Formula, Space group, System, Theory, Remark, Result
Sr3Ir7Cu2 intermetallic, R-3m, at 2.5 GPa, r2SCAN+D3(BJ), doubtful, DOS within ~0.4 eV of EF 0.869 states/eV per atom
ZnCuAl4O8 (zinc copper aluminum oxide), F-43m, at 8 GPa, DFT (LDA), -, DOS within ~0.4 eV of EF 0.253 states/eV per atom; spin polarization P close to the Fermi level -69.81 %; largest on-site spin moment 0.595 μ_B
WTiSSe3, C2/m, at 0.5 GPa, rev-vdW-DF2, -, DOS within ~0.4 eV of EF 0.615 states/eV per atom
BaPdRhGe2 (barium palladium rhodium germanide), F222, at 1 GPa, DFT (LDA), -, DOS within ~0.4 eV of EF 0.582 states/eV per atom
Sr2Mg2SiGa, P21/m, -, OFR2, -, DOS within ~0.4 eV of EF 0.409 states/eV per atom
Pb3Si13 (lead silicide), R3m, at 6 GPa, DFT-HSE06, -, DOS within ~0.4 eV of EF 0.100 states/eV per atom
Ta4CoNi, Cccm, -, DFT-HSE06, -, DOS within ~0.4 eV of EF 0.623 states/eV per atom
NbMoW2Ru4Co8, I4mm, -, AM05, -, DOS within ~0.4 eV of EF 0.932 states/eV per atom
AgIn5 intermetallic, I4/mcm, at 3 GPa, DFT-HSE06, doubtful, DOS within ~0.4 eV of EF 0.305 states/eV per atom
Y3GaSe2 (yttrium gallium selenide), Immm, -, DFT-PBEsol, doubtful: it relaxed to a cell whose proportions differ from the given one's by over 8%, DOS within ~0.4 eV of EF 0.274 states/eV per atom
Sc4Pd4SnPb, P4/mnc, -, SOGGA11, -, DOS within ~0.4 eV of EF 0.512 states/eV per atom
Mo2ZnO4 (molybdenum zinc oxide), Fd-3m, uniaxial strain ε = +1.5% along [110], mBEEF, -, DOS within ~0.4 eV of EF 0.501 states/eV per atom